DFT results

layered hexagonal (held flat) AlN with Be on 4.17% of the cation sites and Si on 4.17% of the cation sites, stress-free, one quasi-random Al44Be2Si2N48 cell by DFT-r2SCAN (remark: not checked against measurements) -> a 3.267 Å, c lattice parameter 4.152 Å